Computed values

Ta_Si in silicon (charge 0, spin 1/2, about D2d symmetry, nucleus: Si with 4 Si at 2.35 to 2.36 Å, 3.88 Å from the atom with the most spin, mean of 4 alike) was studied in PBEsol on HSE06 geometries, where its Voronoi spin population of the atom equals 0.001 electrons.